Computed values

compound	space group	theory	remark	formation energy [eV/atom]
hexagonal HfTa5N6	P-62m	rSCAN	doubtful: it includes the strain energy of another functional's geometry	-1.46